We ran PBEsol on r2SCAN+rVV10 geometries on a shorted capacitor of tetragonal (P4mm) PbZr0.5Ti0.5O3 (001) between TiN(001) electrodes (17 cation planes thick, ending in (Zr,Ti)O2, ordered alloy, rock-salt TiN strained to fit the film, abrupt single-domain model) (remark: not checked against measurements; the electrode is strained by up to 5.5%; carriers spilled into the film in r2SCAN+rVV10, so barriers and fields reflect a pinned band edge, not the interface) and found that its E⊥ in the film (normal to the film plane, negative if opposing P) is -1.5 MV/cm.
When a zero-bias MIM junction of FE Hf0.5Zr0.5O2(001) (Pca2_1) with W(110) on both sides (8 cation planes thick, ordered alloy, bcc W strained to fit the film, abrupt single-domain model, polarization counted from cubic fluorite, with La in place of all the outermost cations and 1/2 O removed for each outermost cation at its top interface, polarized toward the top interface) is calculated with RPBE on r2SCAN+rVV10 geometries (remark: not checked against measurements), the E⊥ in the film (normal to the film plane, negative if opposing P) is 0.6 MV/cm.
When a shorted capacitor of wurtzite Al0.67Sc0.33N (0001) between Ti-ended TiN(111) electrodes (8 cation planes thick, ordered alloy with zigzag chains of the rarer cation, rock-salt TiN strained to fit the film, abrupt single-domain model, with Ta in place of the metal of the electrode's first plane at its top interface, polarized away from the top interface) is calculated with PBEsol on r2SCAN+rVV10 geometries (remark: not checked against measurements; the electrode is strained by up to 5.6%; an electrode reconstructed), the E⊥ in the film (normal to the film plane, negative if opposing P) is 5.3 MV/cm.
When a shorted capacitor of polar (Pca21) Hf0.5Zr0.5O2 (001) between Ti-ended TiN(111) electrodes (8 cation planes thick, ordered alloy, rock-salt TiN strained to fit the film, single domain, polarization counted from cubic fluorite, with Ga in place of all the outermost cations and 1/2 O removed for each outermost cation at its top interface, polarized toward the top interface) is calculated with PBEsol on r2SCAN+rVV10 geometries (remark: not checked against measurements; an interface reacted), the E⊥ in the film (normal to the film plane, negative if opposing P) is 3.3 MV/cm.
When a short-circuited capacitor of wurtzite Al0.67Sc0.33N (0001) between a Mo(110) bottom electrode and an Al(111) top electrode (8 cation planes thick, ordered alloy with zigzag chains of the rarer cation, bcc Mo and fcc Al strained to fit the film, abrupt single-domain model, polarized toward the top interface) is calculated with LDA on r2SCAN+rVV10 geometries (remark: not checked against measurements), the E⊥ in the film (normal to the film plane, negative if opposing P) is 0.1 MV/cm.
We ran TASK on r2SCAN+rVV10 geometries on a shorted capacitor of tetragonal (P4mm) KNbO3 (001) between Ru-ended RuAl(001) electrodes (16 cation planes thick, ending in NbO2 below and KO above, CsCl-type RuAl strained to fit the film, abrupt single-domain model, polarized toward the top interface) (remark: not checked against measurements; the electrode is strained by up to 5.8%; sensitive to the k-mesh; carriers spilled into the film in r2SCAN+rVV10, so barriers and fields reflect a pinned band edge, not the interface) and found that its E⊥ in the film (normal to the film plane, negative if opposing P) is -3.1 MV/cm.
When a shorted capacitor of wurtzite Al0.67Sc0.33N (0001) between Pt(111) electrodes (8 cation planes thick, ordered alloy with zigzag chains of the rarer cation, fcc Pt strained to fit the film, abrupt single-domain model, with Sc in place of all the outermost cations at its top interface, polarized away from the top interface) is calculated with PBEsol on r2SCAN+rVV10 geometries (remark: not checked against measurements), the E⊥ in the film (normal to the film plane, negative if opposing P) is -0.9 MV/cm.
We ran LDA on r2SCAN+rVV10 geometries on (0001)-oriented wurtzite Al0.86Sc0.14N between short-circuited (110)-oriented MoSi2 electrodes (8 cation planes thick, ordered alloy with zigzag chains of the rarer cation, tetragonal MoSi2 strained to fit the film, abrupt single-domain model) (remark: not checked against measurements; the electrode is strained by up to 7.5%; an electrode reconstructed) and found that its E⊥ in the film (normal to the film plane, negative if opposing P) is 1.3 MV/cm.
When a shorted capacitor of tetragonal (P4mm) PbZr0.5Ti0.5O3 (001) between Ru(0001) electrodes (11 cation planes thick, ending in PbO, ordered alloy, hcp Ru strained to fit the film, single domain) is calculated with PBEsol on r2SCAN+rVV10 geometries (remark: not checked against measurements; an interface reacted), the E⊥ in the film (normal to the film plane, negative if opposing P) is 2.6 MV/cm.
We ran r2SCAN+rVV10 on a shorted capacitor of polar (Pca21) Hf0.5Zr0.5O2 (001) between Mo(110) electrodes (8 cation planes thick, ordered alloy, bcc Mo strained to fit the film, single domain, polarization counted from cubic fluorite, with Ge in place of all the outermost cations at its top interface, polarized away from the top interface) (remark: not checked against measurements; an interface reacted; the film became distorted at an interface) and found that its E⊥ in the film (normal to the film plane, negative if opposing P) is -7.1 MV/cm.
We ran TASK on r2SCAN+rVV10 geometries on a shorted MIM capacitor with a wurtzite Al0.67Sc0.33N(0001) dielectric and Mo(110) electrodes (8 cation planes thick, ordered alloy with zigzag chains of the rarer cation, bcc Mo strained to fit the film, abrupt single-domain model, with Ta in place of the metal of the electrode's first plane at its top interface, polarized toward the top interface) (remark: not checked against measurements) and found that its E⊥ in the film (normal to the film plane, negative if opposing P) is 2.6 MV/cm.
We ran RPBE on r2SCAN+rVV10 geometries on a shorted MIM capacitor with a wurtzite Zn0.67Mg0.33O(0001) dielectric and Au(111) electrodes (8 cation planes thick, ordered alloy with zigzag chains of the rarer cation, fcc Au strained to fit the film, abrupt single-domain model) (remark: not checked against measurements; an electrode reconstructed) and found that its E⊥ in the film (normal to the film plane, negative if opposing P) is -3.0 MV/cm.
When a shorted capacitor of polar (Pca21) Hf0.5Zr0.5O2 (001) between RhAl(110) electrodes (8 cation planes thick, ordered alloy, CsCl-type RhAl strained to fit the film, abrupt single-domain model, polarization counted from cubic fluorite) is calculated with RPBE on r2SCAN+rVV10 geometries (remark: not checked against measurements), the E⊥ in the film (normal to the film plane, negative if opposing P) is 3.8 MV/cm.
We ran PBEsol on r2SCAN+rVV10 geometries on a shorted Hf0.5Zr0.5O2 FeCAP (Pca21 phase, (001) orientation) with RuAl(110) on both sides (8 cation planes thick, ordered alloy, CsCl-type RuAl strained to fit the film, abrupt single-domain model, polarization counted from cubic fluorite, with 1 O added for each outermost cation at its top interface, polarized away from the top interface) (remark: not checked against measurements; an electrode reconstructed) and found that its E⊥ in the film (normal to the film plane, negative if opposing P) is 0.4 MV/cm.
When a shorted capacitor of polar (Pca21) HfO2 (001) between N-ended TiN(111) electrodes (8 cation planes thick, rock-salt TiN strained to fit the film, abrupt single-domain model, polarization counted from cubic fluorite) is calculated with r2SCAN+rVV10 (remark: not checked against measurements; an electrode reconstructed), the E⊥ in the film (normal to the film plane, negative if opposing P) is 10.9 MV/cm.
When a shorted capacitor of polar (Pca21) ZrO2 (001) between Mo(110) electrodes (8 cation planes thick, bcc Mo strained to fit the film, abrupt single-domain model, polarization counted from cubic fluorite, with 1/2 N added for each outermost cation at its top interface, polarized away from the top interface) is calculated with LDA on r2SCAN+rVV10 geometries (remark: not checked against measurements), the E⊥ in the film (normal to the film plane, negative if opposing P) is -0.4 MV/cm.